Calculated properties

Q: What does r2SCAN+rVV10 give for Na$_3$GeTeSe$_2$ (P2$_1$/c, monoclinic)?
A: The ρ$_{calc}$ is 3.81 g/cm3 and the cohesive energy is 3.13 eV/atom.

Q: What does r2SCANh give for PbCu$_{16}$Ga$_{16}$Se$_{16}$S$_{15}$ (P2, monoclinic)?
A: The calculated band gap is 1.0 eV.

Q: What does DFT-r2SCAN give for Ni3Pd (I4/mmm)?
A: The ρ$_{calc}$ is 9.99 g/cm3, the E$_{hull}$ (compound itself excluded from the hull) is 48 meV per atom, the cohesive energy is 4.47 eV/atom and the N(E$_F$) is 1.25 per eV per atom.

Task: estimate the DFT (LDA) result for NaSc7Hf2N10 (R3m).
Answer: net spin moment 0.0 Bohr magnetons per atom

Q: What does DFT-r2SCAN give for the (210) facet of BaLaAlSnO$_6$ (F$\bar{4}$3m, cubic)?
A: The γ$_{surf}$ is 1.4 J/m2.

Task: estimate the DFT-r2SCAN result for the (310) facet of RaTaO$_3$ (Pm$\bar{3}$m, cubic).
Answer: work function Φ 2.0 eV

Q: What does DFT-r2SCAN give for ScTiCN (P4/mmm, tetragonal)?
A: The calculated band gap is 0.0 eV.

Q: What does DFT-HSE06 give for Zn$_3$Au$_2$O$_6$ (Cccm, orthorhombic)?
A: The calculated band gap is 2.5 eV.

Task: estimate the r2SCAN+rVV10 result for TlAl$_3$(BO$_3$)$_4$ (C2/c, monoclinic).
Answer: K$_0$ 205 GPa

Q: What does DFT-r2SCAN give for the (116) facet of PdAu$_6$In (I4/mmm, tetragonal)?
A: The work function Φ is 4.9 eV.

Task: estimate the r2SCAN+rVV10 result for CsTiReN$_4$ (R$\bar{3}$m, rhombohedral).
Answer: net spin moment 0.0 Bohr magnetons per atom

Q: What does DFT-r2SCAN give for Mg$_6$Cu$_{16}$Si$_7$ (Fm$\bar{3}$m, cubic)?
A: The ρ$_{calc}$ is 5.81 g/cm3, the E$_{hull}$ (compound itself excluded from the hull) is -13 meV per atom, the cohesive energy is 3.82 eV/atom and the N(E$_F$) is 0.19 per eV per atom.
When it is measured, the density is 5.57 g/cm³ (Th6Mn23 type).

Task: estimate the DFT-r2SCAN result for the (010) facet of ZrMnAl (Cmcm, orthorhombic).
Answer: work function Φ 3.8 eV

Task: estimate the DFT-r2SCAN result for MgWO4 (C2/m).
Answer: net spin moment 0.0 Bohr magnetons per atom

Task: estimate the DFT-r2SCAN result for triclinic WO$_3$.
Answer: clamped-ion permittivity ε$_∞$ computed with the r2SCAN functional 5.50
When WO3 (P21/c) is measured, the electronic permittivity is 5 (300 K).

Q: What does HSE06, with the vacuum from r2SCAN+rVV10 give for the (101) facet of TlBr$_2$Cl (Pnna, orthorhombic)?
A: The HSE06 electron affinity of the most stable surface is 6.02 eV.